triclinic Cu2Hg2In2Te3S3 (space group P1, #1) by PBEsol → formation energy -0.3 eV per atom
trigonal LiAg2Al3Te6 (space group P31m, #157) by vdW-DF3-opt1 → formation energy -0.3 eV per atom
rhombohedral NaLi4NBr2 (space group R-3m, #166) by PBEsol → formation energy -1.0 eV per atom
SnGeSi (space group Imm2) by PET-OMat-S (machine-learned potential) (remark: doubtful) → formation energy 0.3 eV per atom
rhombohedral IrNiSi4 (space group R-3m, #166) by TPSS → formation energy -0.4 eV per atom
trigonal BaLaAu2Zn2 (space group P-3m1, #164) by HSE06 → formation energy -0.6 eV per atom
hexagonal YCu2Ga3 (space group P6/mmm, #191) by optB88-vdW (remark: doubtful: it includes the strain energy of another functional's geometry) → formation energy -0.3 eV per atom
hexagonal LaHgSi (space group P6_3/mmc, #194) by r2SCAN → formation energy -0.6 eV per atom